We ran LDA on a neutral missing zirconium atom in Zr₂BTe (#194) (32-site supercell) and found that its electronic density of states near the Fermi level (within about 0.4 eV) is 0.500 states/eV per atom. We ran PBEsol on Rb₄CaCdSn₂ (#12) and found that its electronic density of states near the Fermi level (within about 0.4 eV) is 0.432 states/eV per atom and its excess enthalpy over a mechanical mixture of Cmcm Rb₂CdSn and Cmcm Rb₂CaSn is -23.30 meV/atom. When TaSn₃SSe₇ (#6) is calculated with PBEsol, the electronic density of states near the Fermi level (within about 0.4 eV) is 0.205 states/eV per atom. We ran PBEsol on CaNiPd₃Ga₆ (#187) and found that its electronic density of states near the Fermi level (within about 0.4 eV) is 0.360 states/eV per atom, its highest zone-center phonon frequency of the computed cell is 217.3 cm^-1 and its excess enthalpy over a mechanical mixture of P-6m2 CaPd₄Ga₆ and P-6m2 CaNi₄Ga₆ is -13.42 meV/atom. We ran r2SCAN on V substituting for Cr (12-fold site) in Cr23C6 (Fm-3m) (1 in 23) and found that its electronic density of states near the Fermi level (within about 0.4 eV) is 0.785 states/eV per atom. When a neutral Co-on-Hf antisite in HfFeCo4 (F-43m) (24-atom cell) is calculated with HSE06, the electronic density of states near the Fermi level (within about 0.4 eV) is 0.369 states/eV per atom, the DOS spin polarization near E_F is -14.53 %, the total spin magnetic moment of the cell is 41.56 μ_B and the max. atomic spin moment m_s is 3.439 μ_B. When HfAgGe₂ (#129) is calculated with BEEF-vdW, the electronic density of states near the Fermi level (within about 0.4 eV) is 0.405 states/eV per atom. When NiCuSn6 (R-3) is calculated with HSE12, the electronic density of states near the Fermi level (within about 0.4 eV) is 0.343 states/eV per atom.